Computed values

Crystal; Symmetry; Theory; ΔE relative to the WZ phase [meV per atom]
rock-salt GaN; Fm-3m, No. 225; DFT-LDA; 452.7